Simulation summary

| compound | case | functional | site spin magnetisation (Voronoi-cell integration) [electrons] |
|---|---|---|---|
| diamond cubic silicon | manganese interstitial, charge +1, spin 2, about C3v symmetry, nucleus: Si with 4 Si at 2.34 to 2.35 Å, 4.81 Å from the atom with the most spin, mean of 3 alike | r2SCAN on HSE06 geometries | 0.018 |